First-principles data

PBEsol gives Ni2PdSb4 in C2/m, No. 12 a DOS within ~0.2 eV of EF of 0.511 states/eV per atom.